Calculated properties

According to MS2, Ga3AlBN5 (space group R3m, No. 160) has a computed band gap of 2.62 eV. At the r²SCAN level, CoAl2 (space group I4/mmm) (remark: doubtful: a missing or small moment may come from starting with too little spin, or none) shows an average volume per atom of 12.5 Å^3/atom. According to r²SCAN, ordered Sn0.375Ge0.25Si0.375 (space group P3m1, No. 156) (P = 3 GPa) has a volume strain εV of -4.316 %. According to PET-OMat-S (machine-learned potential), In4Al2Sb3As3 (space group P-4m2) (+2.4% biaxial strain in the (001) plane, other dimensions held) has a ΔE vs. the undeformed cell of 10.95 meV atom⁻¹ and a ⟨σ∥⟩ (tension positive) of 2.250 GPa. According to GGA-PBEsol, the Sc-Mn-Ga compound ScMn2Ga5 (space group I4/mmm, No. 139) (ferromagnetic (110) planes stacked antiferromagnetically) has a DOS within ~0.4 eV of EF of 0.601 states/eV per atom, a largest atomic spin magnetic moment of 2.303 μ_B and an E − EFM (FM-initialized reference) of 160.8 meV per Mn atom. At the GGA-PBEsol level, the Co-Pd-Pt compound Co3Pd2Pt3 (space group P3m1, No. 156) shows an average volume per atom of 13.5 Å^3/atom. According to DFT-LDA, LiH3O2 (space group C2/m, No. 12) (biaxial ε∥ = -0.75%, (001) plane) has a conduction-band effective mass of 0.53 m_0. According to WC, Ag2TcFCl5 (space group I4mm, No. 107) (with the lattice vectors of K2TcFCl5) has a DOS within ~0.2 eV of EF of 1.065 states/eV per atom. According to MACE-MPA-0 (machine-learned potential), the copper mercury thallium telluride CuHgTlTe3 (space group Cm, No. 8) has a formation energy per atom of -0.16 eV atom⁻¹. According to r²SCAN, Au2CdSnS4 (space group Pmn21) has an average volume per atom of 24.9 Å^3/atom. According to SevenNet-0 (machine-learned potential), LiCuN (space group Pmn21) (remark: doubtful: it relaxed to a cell whose proportions differ from the given one's by over 8%) has a bulk elastic modulus of 92 GPa. According to MACE-MPA-0 (machine-learned potential), the Zr-Ni compound Zr3Ni (space group Pm-3n, No. 223) has a bulk elastic modulus of 99 GPa. At the r²SCAN level, Rb2HCl (space group P4/mmm, No. 123) shows a formation energy per atom of -1.22 eV atom⁻¹. At the PBEsol+DMFT level, Hf2Ir2CoNiAl2 (space group P-4m2) (+1% uniaxial strain along [100]) shows a computed band gap of 0.00 eV. According to PET-OMat-S (machine-learned potential), the gadolinium platinum aluminum silicide Gd2PtAl4Si2 (space group I4/mmm, No. 139) has an elastic modulus C44 of 52.67 GPa, a Poisson's ratio (Voigt–Reuss–Hill average) of 0.250, an aggregate compressional wave velocity VP of 5.106 km s⁻¹, a polycrystalline transverse sound velocity of 2.947 km s⁻¹ and a Debye temperature ΘD from the average sound velocity of 363.2 K. At the DFT-LDA level, W2V2STe7 (space group P3m1) (+2% biaxial strain in the (0001) plane) shows a magnetization M of 0.14 μB/atom. At the PET-MAD-S 1.6 (machine-learned potential) level, the cesium lithium cadmium selenide CsLiCdSe2 (space group P2/m, No. 10) shows an average volume per atom of 28.9 Å^3/atom. According to DFT-LDA, the yttrium scandium gallium nitride Y2ScGaN4 (space group Pmmm, No. 47) has a computed Eg (direct) of 0.372 eV. According to GLLB-SC, ZnAlInS2Te2 (space group C2, No. 5) (remark: doubtful) has a harmonic average of the effective mass of holes over crystal directions of 0.397 m_0. At the HSE level, Ca3Hg2AsP3 (space group Cm) shows a formation energy per atom of -0.75 eV atom⁻¹. According to HSE, neptunium monosulfide (NpS) (space group Fm-3m, No. 225) (ε_biax = +2.4% in the (001) plane, all other strains zero) (remark: doubtful: the cells may be in different spin or electronic states, so their differences needn't come from the stated change) has a magnetization M of 2.10 μB/atom. According to HSE, the magnesium lead zinc selenide MgPb2ZnSe4 (space group I-4, No. 82) has a computed band gap of 1.58 eV. According to MACE-MPA-0 (machine-learned potential), WPt2Co (space group Cmcm) has a bulk elastic modulus of 293 GPa. According to PET-MAD-S 1.6 (machine-learned potential), Cs2SnCl2At2 (space group I4/mmm, No. 139) (P = 1 GPa) has an average volume per atom of 41.5 Å^3/atom.